Calculated properties

HSE gives La₂OSeF₂ (space group P6₃/m, #176) an electronic dielectric constant of 4.21, an index of refraction of 2.05, a birefringence of 0.158, a R (below Eg) of 0.119 and an electronic polarizability of 14.1 Å³ per formula unit. HSE predicts that alpha-MnMoO4-type chromium orthovanadate has an electronic dielectric constant of 4.70, an index of refraction of 2.17, a birefringence of 0.014, a R (below Eg) of 0.136 and an electronic polarizability of 9.31 Å³ per formula unit. r²SCAN gives Ruddlesden–Popper TiNdNaO₄ (space group P4/nmm, #129) an electronic dielectric constant of 4.18, a lattice contribution to the permittivity ε_latt of 18.7, an index of refraction of 2.04, a birefringence of 0.096, a R (below Eg) of 0.118 and an electronic polarizability of 11.1 Å³ per formula unit. r²SCAN predicts that Cs2HfF6 (space group P-3m1) has an electronic dielectric constant of 2.23, a lattice contribution to the permittivity ε_latt of 5.05, an index of refraction of 1.49, a birefringence of 0.024, a R (below Eg) of 0.039 and an electronic polarizability of 12.2 Å³ per formula unit. HSE gives neodymium zirconate (space group Fd3̄m, #227) an electronic dielectric constant of 4.17, an index of refraction of 2.04, a birefringence of 0.000, a R (below Eg) of 0.117 and an electronic polarizability of 18.8 Å³ per formula unit. r²SCAN and HSE06 predicts that BaCu₂P₂O₈ (space group P1̄, #2) has an electronic dielectric constant of 2.84, a lattice contribution to the permittivity ε_latt of 5.02, an index of refraction of 1.69, a birefringence of 0.065, a R (below Eg) of 0.065 and an electronic polarizability of 16.5 Å³ per formula unit. r²SCAN and PBEsol+U predicts that Cu₇LaO₁₂ (space group Im3̄, #204) has an electronic dielectric constant of 44.7, a lattice contribution to the permittivity ε_latt of 6.52, an index of refraction of 6.68, a birefringence of 0.000, a R (below Eg) of 0.547 and an electronic polarizability of 43.3 Å³ per formula unit. r²SCAN+U and HSE06 predicts that cobalt hexafluorozirconate (space group R3̄m, #166) (remark: has imaginary modes) has an electronic dielectric constant of 2.06, a lattice contribution to the permittivity ε_latt of 3.49, an index of refraction of 1.44, a birefringence of 0.004, a R (below Eg) of 0.032 and an electronic polarizability of 8.24 Å³ per formula unit. HSE gives Nb3O7F (space group Cm) an electronic dielectric constant of 4.64, an index of refraction of 2.15, a birefringence of 0.145, a R (below Eg) of 0.134 and an electronic polarizability of 17.7 Å³ per formula unit. r²SCAN gives AlScCa₂S₅ (space group Cmc2₁, #36) an electronic dielectric constant of 5.45, a lattice contribution to the permittivity ε_latt of 9.94, an index of refraction of 2.33, a birefringence of 0.069, a R (below Eg) of 0.160 and an electronic polarizability of 27.1 Å³ per formula unit. r²SCAN and HSE06 gives CuZnV2O7 (space group C2) an electronic dielectric constant of 3.96, a lattice contribution to the permittivity ε_latt of 4.76, an index of refraction of 1.99, a birefringence of 0.127, a R (below Eg) of 0.110 and an electronic polarizability of 17.2 Å³ per formula unit. HSE predicts that Al₂Ga₂GeO₈ (space group C2/m, #12) has an electronic dielectric constant of 3.22, an index of refraction of 1.79, a birefringence of 0.062, a R (below Eg) of 0.081 and an electronic polarizability of 13.5 Å³ per formula unit.